First-principles data

* intermetallic Mn₂Fe₅Pt in Imm2, No. 44: MACE-MPA-0 (machine-learned potential) (remark: not the ground state; without LO-TO splitting) highest zone-center phonon frequency 262 cm⁻¹